| formula | symmetry | method | birefringence | refractive index |
|---|---|---|---|---|
| Cs2LiO4Ta | Pm-3n | PBE0, of the electrons alone, at long wavelengths | 0.000 | 1.532 |